First-principles data

## monoclinic zirconium(IV) oxide, defect pair of zirconium-site scandium and zirconium-site lanthanum, charge -1, spin 1/2, about C1 symmetry, nucleus: Zr with 7 O at 2.06 to 2.23 Å, 3.11 Å from the atom with the most spin
hybrid DFT (HSE06) results
remark: this charge is never the stable one; the isotropic part is numerically unsure by about 3 MHz; the isotropic part lacks core polarization
isotropic component of the ⁹¹Zr hyperfine tensor: 5.12 MHz

## CO/α-cristobalite SiO$_2$(101) with 4.9 OCH$_3$ nm⁻², coverage 0.61 per nm², intact
r2SCAN+rVV10 results
remark: not checked against measurements; at best metastable, as a reacted form is lower in r2SCAN+rVV10
adsorption energy (negative if bound): -0.14 eV

## α-aluminum(III) oxide, defect pair of a vacancy on the aluminum sublattice and aluminum-site zinc, in its lowest form at each charge
hybrid DFT (HSE06) results
remark: the spin is unsure; the supercell may bias an open shell's anisotropy; not checked against measurements
thermodynamic transition level ε(-1/-2) relative to the valence band maximum at a hydrostatic volumetric strain of -1.5%: 1.837 eV
thermodynamic transition level ε(-1/-2) relative to the valence band maximum at a hydrostatic volumetric strain of +1.5%: 1.796 eV
defect level E(-1/-2) − E$_v$, (001) biaxial strain of -2%: 1.786 eV
defect level E(-1/-2) − E$_v$, (001) biaxial strain of +2%: 1.634 eV
CTL (-1/-2) from the valence band edge at -1% strain, [100] uniaxial loading, most favourable orientation: 1.794 eV
CTL (-1/-2) from the valence band edge at +1% strain, [100] uniaxial loading, most favourable orientation: 1.781 eV

## amorphous InZnO_x (In/Zn = 1/1), O atom (bonded to 4 In; to 3 In without the defect; 2.56 Å from the defect) at an O vacancy with one H 3.4 Å away (charge -1; as H on metal; the missing O was bonded to 3 In and 1 Zn; the metals nearest to the vacant site are Zn at 1.6 Å, In at 1.9 Å, In at 1.9 Å, In at 2.8 Å and In at 3.4 Å)
HSE06 on r2SCAN geometries results
remark: such values missed their lab check; a learned potential made the glass; it may ionize in a larger cell; metals trap two of the electrons, and in HSE06 such forms are almost never as stable as charge +1
¹⁷O QCC (C_Q): 2.41 MHz